Simulation summary

Crystal	Space group	Method	Result
ordered Cd₀.₂₅Zn₀.₇₅Se	#215	the study of doping limits (r2SCAN+rVV10, against HSE06's band edges)	n-type doping limit below the CBM -0.22 eV; p-type dopability limit above the valence band edge -0.37 eV; min(n-type doping limit below CBM, p-type doping limit above VBM) -0.37 eV
Al₂SnTe	#122	the study of doping limits (r2SCAN, against HSE06's band edges)	n-type doping limit below the CBM 0.40 eV; p-type dopability limit above the valence band edge 0.26 eV
Zr₃N₄	#62	the study of doping limits (r2SCAN, against HSE06's band edges)	n-type doping limit below the CBM -0.24 eV; p-type dopability limit above the valence band edge 0.74 eV; min(n-type doping limit below CBM, p-type doping limit above VBM) -0.24 eV
ordered Mg₀.₅Zn₀.₅SiP₂	#82	the study of doping limits (r2SCAN, against HSE06's band edges)	n-type doping limit below the CBM -0.154 eV; p-type dopability limit above the valence band edge 0.51 eV
orthorhombic Ba₂In₂O₅	-	the study of doping limits (r2SCAN, against HSE06's band edges)	n-type doping limit below the CBM -0.33 eV; p-type dopability limit above the valence band edge 0.23 eV; min(n-type doping limit below CBM, p-type doping limit above VBM) -0.33 eV
PrInO₃	#62	the study of doping limits (r2SCAN, against HSE06's band edges)	n-type doping limit below the CBM 0.219 eV; p-type dopability limit above the valence band edge 0.69 eV
X2-Sc₂SiO₅	-	the study of doping limits (r2SCAN, against HSE06's band edges)	n-type doping limit below the CBM 0.71 eV; p-type dopability limit above the valence band edge 1.40 eV
ordered ZnSn₀.₅Si₀.₅As₂	#82	the study of doping limits (r2SCAN, against HSE06's band edges)	n-type doping limit below the CBM 0.19 eV; p-type dopability limit above the valence band edge -0.21 eV; min(n-type doping limit below CBM, p-type doping limit above VBM) -0.21 eV
AgZnGaSe₃	#8	the study of doping limits (r2SCAN+rVV10, against HSE06's band edges)	n-type doping limit below the CBM 0.36 eV; p-type dopability limit above the valence band edge -0.09 eV; min(n-type doping limit below CBM, p-type doping limit above VBM) -0.09 eV
ordered Mg₀.₅Cd₀.₅Se	#115	the study of doping limits (r2SCAN, against HSE06's band edges)	n-type doping limit below the CBM -0.57 eV; p-type dopability limit above the valence band edge 0.15 eV; max(n-type doping limit below CBM, p-type doping limit above VBM) 0.15 eV
NaSbP₂S₆	#4	the study of doping limits (r2SCAN+rVV10, against HSE06's band edges)	n-type doping limit below the CBM 1.03 eV; p-type dopability limit above the valence band edge 0.92 eV
Ca3UN4	I4/mmm	the study of doping limits (r2SCAN, against HSE06's band edges)	n-type doping limit below the CBM 0.30 eV; p-type dopability limit above the valence band edge 0.97 eV
ordered CdTe₀.₂Se₀.₈	#156	the study of doping limits (r2SCAN+rVV10, against HSE06's band edges)	n-type doping limit below the CBM -0.65 eV; p-type dopability limit above the valence band edge -0.65 eV; min(n-type doping limit below CBM, p-type doping limit above VBM) -0.65 eV
NaInTe₂	#122	the study of doping limits (r2SCAN, against HSE06's band edges)	n-type doping limit below the CBM 0.32 eV
ordered CdSe₀.₇₅S₀.₂₅	#31	the study of doping limits (r2SCAN+rVV10, against HSE06's band edges)	n-type doping limit below the CBM -0.84 eV; p-type dopability limit above the valence band edge -0.17 eV
BiSb₃Te₆	#160	the study of doping limits (r2SCAN+rVV10, against HSE06's band edges)	n-type doping limit below the CBM 0.13 eV; p-type dopability limit above the valence band edge -0.38 eV
ordered AlSb₀.₁₂₅P₀.₈₇₅	#216	the study of doping limits (r2SCAN, against HSE06's band edges)	n-type doping limit below the CBM -1.13 eV; p-type dopability limit above the valence band edge -0.31 eV; min(n-type doping limit below CBM, p-type doping limit above VBM) -1.13 eV
ordered BaHf₀.₅Ti₀.₅O₃	#99	the study of doping limits (r2SCAN, against HSE06's band edges)	n-type doping limit below the CBM -0.59 eV; p-type dopability limit above the valence band edge 1.15 eV
ZrCuSiAs-type LaZnAsO	P4/nmm	the study of doping limits (r2SCAN, against HSE06's band edges)	n-type doping limit below the CBM 0.21 eV; p-type dopability limit above the valence band edge -0.82 eV
NaPrTe₂	#227	the study of doping limits (r2SCAN+rVV10, against HSE06's band edges)	n-type doping limit below the CBM -0.57 eV; p-type dopability limit above the valence band edge 0.29 eV
monoclinic Ag₃VO₄	-	the study of doping limits (r2SCAN, against HSE06's band edges)	n-type doping limit below the CBM 0.651 eV
ordered ZnSn₀.₅Ge₀.₅P₂	#82	the study of doping limits (r2SCAN, against HSE06's band edges)	n-type doping limit below the CBM 0.39 eV; p-type dopability limit above the valence band edge -0.03 eV
delafossite CuAlO2	R-3m	the study of doping limits (r2SCAN, against HSE06's band edges)	n-type doping limit below the CBM 1.29 eV; p-type dopability limit above the valence band edge -1.52 eV; min(n-type doping limit below CBM, p-type doping limit above VBM) -1.52 eV
Li2HgSnTe4	I-42m	the study of doping limits (r2SCAN, against HSE06's band edges)	n-type doping limit below the CBM 0.06 eV; p-type dopability limit above the valence band edge 0.61 eV